* titanium carbide in Fm-3m, Cl at a vacancy trap on the Ti sublattice, Cl surrounded by 5 Ti and 6 C, with matrix C pushed off the regular sites: DFT-r2SCAN (remark: not checked against measurements; the lowest interstitial has a host atom off its site, which may take a high barrier to reach; the lone vacancy reconstructs, with host C displaced off the lattice sites) binding energy of interstitial Cl to the vacancy (positive if they attract, without zero-point energy) 4.23 eV, binding energy of interstitial Cl to the vacancy (positive if they attract, with zero-point energy) 4.23 eV